GGA-PBE predicts that Ga$_2$YN$_3$ [Immm, no. 71] has a formation energy from the elements of -0.46 eV atom⁻¹.
Experiment gives ZrN (Fm-3m) a formation enthalpy of -368.2 kJ/mol (cubic, 298 K). GGA-PBE gives rock-salt zirconium mononitride a formation energy from the elements of -1.76 eV atom⁻¹.
PBEsol+D3 predicts that CsCuH$_2$O$_2$ [C2, no. 5] (remark: doubtful: it includes the strain energy of another functional's geometry) has a formation energy from the elements of -0.97 eV atom⁻¹.
GGA-PBEsol predicts that NaAgB$_2$H$_8$ [P3m1, no. 156] has a formation energy from the elements of -0.10 eV atom⁻¹.
GGA-PBE gives In$_6$As$_5$Sb [Pm, no. 6] a formation energy from the elements of -0.21 eV atom⁻¹.
DFT-LDA predicts that CdSnSeTe [P3m1, no. 156] has a formation energy from the elements of -0.24 eV atom⁻¹.
MACE-MPA-0 (machine-learned potential) gives W$_2$TiVS$_8$ [Pmm2, no. 25] (remark: doubtful: it includes the strain energy of another functional's geometry) a formation energy from the elements of -0.86 eV atom⁻¹.
PET-OMAD-S (machine-learned potential) predicts that MgGeN2 [P3m1] has a formation energy from the elements of -0.49 eV atom⁻¹.
SevenNet-l3i5 (machine-learned potential) gives CaCdSi$_2$O$_6$ [C2/c, no. 15] a formation energy from the elements of -2.54 eV atom⁻¹.
GGA-PBEsol gives LaInGa [P$\bar{6}$m2, no. 187] a formation energy from the elements of -0.59 eV atom⁻¹.
r2SCAN+rVV10 gives GaBNP [P3m1] a formation energy from the elements of -0.36 eV atom⁻¹.
r2SCAN+rVV10 gives Re$_4$S$_3$Se$_5$ [Cm, no. 8] (remark: doubtful: it includes the strain energy of another functional's geometry) a formation energy from the elements of -0.34 eV atom⁻¹.
GGA-PBEsol gives IrAgCu$_2$ [Pmm2, no. 25] a formation energy from the elements of 0.26 eV atom⁻¹.
GGA-PBE predicts that PZT 50/50 [Pmm2, no. 25] has a formation energy from the elements of -2.38 eV atom⁻¹.
PW91 predicts that RuCoNiAl$_6$ [Imm2, no. 44] (remark: doubtful: it includes the strain energy of another functional's geometry) has a formation energy from the elements of -0.38 eV atom⁻¹.
GGA-PBE gives MoPC [Pmm2] a formation energy from the elements of 0.60 eV atom⁻¹.